First-principles data

HSE06 run on monoclinic zirconia (space group P21/c), Ru-for-Zr substitution, charge -1, spin 1/2, about C1 symmetry, nucleus: O with 1 Ru at 2.00 Å and 2 Zr at 2.05 to 2.08 Å, 2.0 Å from the atom with the most spin finished: ¹⁷O principal hyperfine coupling constant (smallest in magnitude) = 3.22 MHz, intermediate-magnitude principal value of the ¹⁷O hyperfine tensor = 7.21 MHz, principal component of A(¹⁷O) with the largest absolute value = -9.40 MHz, core-polarization contribution to the ¹⁷O isotropic hyperfine coupling constant = 1.59 MHz